{"formula": "one H substituting for O in amorphous In-Al-Zn oxide (In:Al:Zn = 3:1:2)", "xc": "HSE", "remark": "a learned potential made the glass; not checked against measurements; leaves out levels buried in the valence band; some of its traps are shallow in r2SCAN, and may ionise in a larger cell", "inter-site standard deviation of the occupied defect-state Kohn-Sham eigenvalue, charge -1 [eV]": 0.26}
{"formula": "interstitial H in amorphous In-Ga-Sn-Zn oxide (In:Ga:Sn:Zn = 2:1:1:2)", "xc": "HSE", "remark": "a learned potential made the glass; not checked against measurements; leaves out levels buried in the valence band; some of its traps are shallow in r2SCAN, and may ionise in a larger cell", "spread (standard deviation) across sites of the occupied Kohn–Sham defect state for a hydroxyl next to two trapped electrons, charge state -1 [eV]": 0.50}
{"formula": "interstitial hydrogen in amorphous indium silicon oxide (In:Si = 5:1)", "xc": "r²SCAN", "remark": "a learned potential made the glass; not checked against measurements; leaves out levels buried in the valence band; some of its traps are shallow in r2SCAN, and may ionise in a larger cell", "spread (standard deviation) across sites of the occupied Kohn–Sham defect state for a hydroxyl next to two trapped electrons, charge state -1 [eV]": 0.30}
{"formula": "O vacancy in amorphous Sn–Zn–O with a cation ratio Sn:Zn of 1:1", "xc": "DD-PBE0", "remark": "a learned potential made the glass; leaves out levels buried in the valence band; some of its traps are shallow in r2SCAN, and may ionise in a larger cell", "inter-site standard deviation of the occupied defect-state Kohn-Sham eigenvalue, charge 0 [eV]": 0.48}
{"formula": "O vacancy holding one H in amorphous In-Mg oxide (In:Mg = 5:1)", "xc": "r²SCAN", "remark": "a learned potential made the glass; not checked against measurements; only 6 of 12 sites gave a value; leaves out levels buried in the valence band; some of its traps are shallow in r2SCAN, and may ionise in a larger cell", "inter-site standard deviation of the occupied defect-state Kohn-Sham eigenvalue, charge -1 [eV]": 0.32}
{"formula": "an O vacancy in amorphous In-W oxide (In:W = 14:1)", "xc": "r²SCAN", "remark": "a learned potential made the glass; probably too shallow; leaves out levels buried in the valence band; some of its traps are shallow in r2SCAN, and may ionise in a larger cell", "inter-site standard deviation of the occupied defect-state Kohn-Sham eigenvalue, charge 0 [eV]": 0.31}
{"formula": "interstitial hydrogen in amorphous indium tin oxide (In:Sn = 9:1)", "xc": "r²SCAN", "remark": "a learned potential made the glass; not checked against measurements; leaves out levels buried in the valence band; some of its traps are shallow in r2SCAN, and may ionise in a larger cell", "spread (standard deviation) across sites of the occupied Kohn–Sham defect state for a hydroxyl next to two trapped electrons, charge state -1 [eV]": 0.32}
{"formula": "interstitial hydrogen in amorphous indium antimony oxide (In:Sb = 5:1)", "xc": "r²SCAN", "remark": "a learned potential made the glass; not checked against measurements; leaves out levels buried in the valence band; some of its traps are shallow in r2SCAN, and may ionise in a larger cell", "spread (standard deviation) across sites of the occupied Kohn–Sham defect state for a hydroxyl next to two trapped electrons, charge state -1 [eV]": 0.34}
{"formula": "O vacancy holding one H in amorphous In-W oxide (In:W = 5:1)", "xc": "r²SCAN", "remark": "a learned potential made the glass; not checked against measurements; leaves out levels buried in the valence band; some of its traps are shallow in r2SCAN, and may ionise in a larger cell", "inter-site standard deviation of the occupied defect-state Kohn-Sham eigenvalue, charge -1 [eV]": 0.34}